First-principles data

According to PET-OMAD-S (machine-learned potential), AlGaIn2Sb4 in No. 6 has a bulk modulus of 45 GPa.
At the MACE-MPA-0 (machine-learned potential) level, NiCoB in No. 69 shows a bulk modulus of 242 GPa.
According to MACE-MPA-0 (machine-learned potential), GaScLa2O6 in No. 123 has a bulk modulus of 171 GPa.
According to r²SCAN, marcasite-type RuP2 in No. 58 has a bulk modulus of 201 GPa.